a 3-layer stack of α-In2Se3-type In2S3 (fourfold side down) in AbBcA BcCaB CaAbC stacking, sites lettered from the bottom, anions in capitals by r2SCAN+rVV10 (remark: not checked against measurements; rough, as the gap is nearly or fully closed) -> layer-projected weight of the conduction band minimum (CBM) on layer 2 from the bottom 0.00 %, layer-projected weight of the conduction band minimum (CBM) on layer 3 from the bottom 100 %
vitreous GeSe, reaction Ge-Se + NH3 → Ge-NH2 + H-Se of one molecule with one Ge-Se bond, attack on Ge bonded to 2 Se and 2 Ge, at one 2.43 Å bond chosen for a low-energy TS, the leaving Se linking 2 Ge at 94° by r2SCAN+rVV10 (remark: this method missed its lab check on reaction energies; a learned potential made the glass; other bonds change too) -> free energy change of the reaction at 25 °C with every gaseous species at 1 bar 0.88 eV, free energy change of the reaction at 400 °C with every gaseous species at 1 bar 1.50 eV, free energy change of the reaction at 900 °C with every gaseous species at 1 bar 2.26 eV
the gas-phase dissociation PhNMe2 → C7H8N (SMILES C[N]c1ccccc1) + CH3, parent molecule: N,N-dimethylaniline by CCSD(T)//ωB97X-D3(BJ) (remark: not checked against measurements) -> bond dissociation energy (BDE) at 0 K 2.96 eV
β-ZrF4(100) with one added ZrF4 unit, reaction Zr* + 4 F* + 3 H2O(g) → ZrF(OH)3(g) + 3 HF(g) at the added Zr atom (originally bonded to 6 F), 1.54 nm² surface cell by ωB97M-V//r2SCAN+rVV10 (remark: r2SCAN+rVV10 missed its lab check on which materials etch) -> overall reaction energy per removed atom 3.63 eV